Calculated properties

According to r2SCAN+rVV10, Al4TeSe2S in P3 (remark: doubtful: it includes the strain energy of another functional's geometry) has an energy difference ΔE with respect to the P3m1 ordered configuration of -30.36 meV/atom. According to GFN1-xTB (tight binding), AlGaAs2 in Pmn21 has an energy difference ΔE with respect to the P3m1 ordered configuration of -1.088 meV/atom. According to PET-MAD-S 1.6 (machine-learned potential), Ga4TeSe3 in P-3m1 (ordered, space group P-3m1, 17% unlike pairs) (remark: doubtful: it includes the strain energy of another functional's geometry) has an energy difference ΔE with respect to the P3m1 ordered configuration of 0.072 meV/atom. At the PET-MAD-S 1.6 (machine-learned potential) level, HfZrN2 in P-3m1 (ordered, space group P-3m1, 12% unlike pairs) shows an energy difference ΔE with respect to the P3m1 ordered configuration of 7.905 meV/atom. According to r2SCAN+rVV10, Mo2S3Se in P-3m1 (ordered, space group P-3m1, 5% unlike pairs) (remark: doubtful: it includes the strain energy of another functional's geometry) has an energy difference ΔE with respect to the P3m1 ordered configuration of 0.952 meV/atom. According to PET-OMat-S (machine-learned potential), NbSSe in P-6m2 (ordered, space group P-6m2, 35% unlike pairs) (remark: doubtful: it includes the strain energy of another functional's geometry) has an energy difference ΔE with respect to the P3m1 ordered configuration of 0.254 meV/atom. According to SevenNet-l3i5 (machine-learned potential), ScAlN2 in Pmn21 (ordered, space group Pm, 50% unlike pairs) has an energy difference ΔE with respect to the P3m1 ordered configuration of -59.39 meV/atom. At the vdW-DF-cx level, VTaNbC3 in P-3m1 (ordered, space group P-3m1, 0% unlike pairs) (remark: doubtful: it includes the strain energy of another functional's geometry) shows an energy difference ΔE with respect to the P3m1 ordered configuration of 8.063 meV/atom. At the r2SCAN level, HfZrTiN3 in P-3m1 (ordered, space group P-3m1, 33% unlike pairs) (remark: doubtful: it includes the strain energy of another functional's geometry) shows an energy difference ΔE with respect to the P3m1 ordered configuration of 0.007 meV/atom. At the TPSS level, Sn3S2Se4 in P-3m1 (ordered, space group P-3m1, 17% unlike pairs) (remark: doubtful: it includes the strain energy of another functional's geometry) shows an energy difference ΔE with respect to the P3m1 ordered configuration of 0.160 meV/atom. At the PET-MAD-S 1.6+D3(BJ) (machine-learned potential) level, Hf5S2Se8 in P-3m1 (ordered, space group P-3m1, 10% unlike pairs) shows an energy difference ΔE with respect to the P3m1 ordered configuration of -0.176 meV/atom. According to optB88-vdW, ZrTiVN3 in P-3m1 (ordered, space group P-3m1, 33% unlike pairs) (remark: doubtful: it includes the strain energy of another functional's geometry) has an energy difference ΔE with respect to the P3m1 ordered configuration of 0.816 meV/atom. According to optB88-vdW, Zr2SSe3 in P-3m1 (ordered, space group P-3m1, 25% unlike pairs) (remark: doubtful: it includes the strain energy of another functional's geometry) has an energy difference ΔE with respect to the P3m1 ordered configuration of -0.002 meV/atom. At the PET-OMat-S (machine-learned potential) level, HfTaNbC3 in P-3m1 (ordered, space group P-3m1, 0% unlike pairs) shows an energy difference ΔE with respect to the P3m1 ordered configuration of 18.94 meV/atom. At the HSE06 level, Zn2SeTe in Pmc21 (remark: doubtful: it includes the strain energy of another functional's geometry) shows an energy difference ΔE with respect to the P3m1 ordered configuration of -12.55 meV/atom. According to MACE-MPA-0 (machine-learned potential), TaNbC2 in R-3m has an energy difference ΔE with respect to the P3m1 ordered configuration of 2.186 meV/atom. At the PET-MAD-S 1.6 (machine-learned potential) level, Ga5Al3N8 in Cm (Cm order with 50% unlike pairs) shows an energy difference ΔE with respect to the P3m1 ordered configuration of -1.203 meV/atom. At the LDA (VWN) level, HfNb2Mo3N6 in P-6m2 (ordered, space group P-6m2, 17% unlike pairs) (remark: doubtful: it includes the strain energy of another functional's geometry) shows an energy difference ΔE with respect to the P3m1 ordered configuration of 0.061 meV/atom. At the PBEsol level, GaScN2 in P-3m1 shows an energy difference ΔE with respect to the P3m1 ordered configuration of -3.376 meV/atom. According to PBE+D3(BJ), W2S3Se in P-3m1 (P-3m1 order with 5% unlike pairs) has an energy difference ΔE with respect to the P3m1 ordered configuration of 1.090 meV/atom. At the WC level, W2SSe3 in P-3m1 (remark: doubtful: it includes the strain energy of another functional's geometry) shows an energy difference ΔE with respect to the P3m1 ordered configuration of 0.965 meV/atom. At the PET-OMat-S (machine-learned potential) level, TiTaNbC3 in P-3m1 (ordered, space group P-3m1, 0% unlike pairs) shows an energy difference ΔE with respect to the P3m1 ordered configuration of 12.41 meV/atom. According to r2SCAN, Al4SeS3 in P-6m2 (remark: doubtful: it includes the strain energy of another functional's geometry) has an energy difference ΔE with respect to the P3m1 ordered configuration of -0.033 meV/atom. At the optB88-vdW level, WSSe in P-3m1 (ordered, space group P-3m1, 10% unlike pairs) (remark: doubtful: it includes the strain energy of another functional's geometry) shows an energy difference ΔE with respect to the P3m1 ordered configuration of -0.374 meV/atom.